Calculated properties

titanium monocarbide (space group Fm-3m), chromium interstitial migration by DFT-r2SCAN => q_Bader(Cr) at the transition state 0.84 e, magnetic moment of Cr at the transition state 0 μ_B, relaxation volume at the saddle point 19.0 Å³, shortest Cr–C separation in the transition-state geometry 1.80 Å, shortest Cr–Ti separation in the transition-state geometry 1.95 Å
cobalt disilicide (space group Fm-3m), chromium interstitial migration by DFT-r2SCAN => q_Bader(Cr) at the transition state 0.47 e, magnetic moment of Cr at the transition state 2.27 μ_B, relaxation volume at the saddle point 12.8 Å³, shortest Cr–Si separation in the transition-state geometry 2.27 Å, shortest Cr–Co separation in the transition-state geometry 2.84 Å
TiAlN2 (space group I41/amd), Cr migration by the interstitial mechanism, an ordered alloy by DFT-r2SCAN => q_Bader(Cr) at the transition state 0.49 e, magnetic moment of Cr at the transition state 1.18 μ_B, relaxation volume at the saddle point 19.1 Å³, shortest Cr–N separation in the transition-state geometry 1.85 Å, shortest Cr–Al separation in the transition-state geometry 2.02 Å, shortest Cr–Ti separation in the transition-state geometry 2.11 Å
zirconium diboride (space group P6/mmm), chromium-on-zirconium substitution by DFT-r2SCAN => net Bader charge of chromium 1.05 e, atomic magnetic moment of chromium 2.69 μ_B, trace of the relaxation volume tensor -4.7 Å³, shortest Cr-B interatomic distance 2.52 Å, shortest Cr-Zr interatomic distance 3.15 Å
TiTaN₂ (space group I4₁/amd), chromium interstitial migration, ordered alloy by DFT-r2SCAN => q_Bader(Cr) at the transition state 0.56 e, magnetic moment of Cr at the transition state 0 μ_B, relaxation volume at the saddle point 16.9 Å³, shortest Cr–N separation in the transition-state geometry 1.87 Å, shortest Cr–Ti separation in the transition-state geometry 1.93 Å, shortest Cr–Ta separation in the transition-state geometry 2.38 Å